Computed values

* O(2×1)/Mo(110) with threefold-hollow adsorption at θ_O = 0.5, surface Mo atom (bonded to O and 10 Mo, and to C of the adsorbate; 0.9 Å below the adsorbate-free surface's top heavy atom) beside intact adsorbed 1,3-dimethylimidazol-2-ylidene, coverage = 0.89/nm2: r²SCAN+rVV10 r(Mo-O) 2.09 Å, shortest Mo–Mo bond length 2.59 Å, Mo-Mo bond length (max) 3.36 Å, surface–adsorbate Mo–C bond length 2.30 Å